## La1 Ru1 (#221)
r2SCAN meta-GGA results
crystallographic density D_x: 8.90 g/cm3
E_coh: 5.16 eV atom⁻¹
DOS at the Fermi level: 0.667 per eV per atom

## Ca2 Eu1 Na2 (#164)
r2SCAN meta-GGA results
crystallographic density D_x: 2.21 g/cm3
energy relative to competing phases: 29 meV/atom
E_coh: 1.67 eV atom⁻¹
DOS at the Fermi level: 0.94 per eV per atom

## Σ5(210) cobalt grain boundary containing two B impurity atoms
PBE results
boundary energy σ_GB: -0.403 J/m2
energy of segregation: -1.52 eV per solute
grain boundary excess volume per unit area: 0.458 Å

## In2Te3 (Cc)
HSE06 hybrid DFT results
computed band gap: 1.3 eV
expt.: In2Te3 (α, F-43m): band gap 1.1 eV (298 K)

## Br9 Cs3 Sc2 (#194)
r2SCAN+rVV10 results
crystallographic density D_x: 4.19 g/cm3
energy relative to competing phases: -41 meV/atom
E_coh: 3.79 eV atom⁻¹

## ε-Au3In
r2SCAN+rVV10 results
ΔE_f: -0.1 eV atom⁻¹

## Au1 Ca4 Si3 (#38)
r2SCAN meta-GGA results
atomic volume: 24 Å³/atom

## Lu2Cu2In (P4/mbm)
r2SCAN meta-GGA results
magnetization M: 0.0 μ_B/atom

## BaAl2Ge2 (I4/mmm)
DFT (PBE) results
ΔE_f: -0.4 eV atom⁻¹

## B1 C4 P1 Si4 (#156)
r2SCAN meta-GGA results
atomic volume: 11 Å³/atom

## Ir2ZnAl (Fm-3m), (331) surface
r2SCAN meta-GGA results
E_surf: 2.6 J/m2

## vacancy-ordered double perovskite Cs2SnCl6 (Fm-3m)
the study of doping limits (r2SCAN+rVV10, against HSE06's band edges) results
lowest Fermi level attainable by p-type doping, referenced to the VBM: 1.27 eV
n-type pinning energy below the CBM: -0.74 eV
larger of the n-type and p-type doping limits: 1.27 eV

## Cl1 Li1 Mo1 O3 (#11)
r2SCAN+D4 results
magnetization M: 0.0 μ_B/atom

## Tm2SiI2 (R-3m), U: 5, valence: 3
r2SCAN+U, with Tm³⁺ and U = 5 eV results
position of the highest occupied 4f level (r2SCAN+U): -5.6 eV
position of the lowest unoccupied 4f level (r2SCAN+U): 0.8 eV

## HfO2: the (−111) surface of monoclinic HfO2 with 2 Cl, 2 F and 2 H added, structure 645ec4
r2SCAN meta-GGA results
E_rel (start = 0): -0.65 eV

## NbN on 1.8 nm HfO2 and 1 nm SiO2, cap plane with 1 Sc, oxygen plane with 1 C and 2 N, second plane with 2 vacant
r2SCAN results
threshold voltage: -0.0659 V
log10 of the gate leakage current density: -4.05 A/cm²
effective work function (EWF): 4.16 eV